Calculated properties

[PBE+D3(BJ)] OSn in Pmn2_1, 2D sheet, 1 layer (remark: doubtful): lattice constant b = 3.904 Å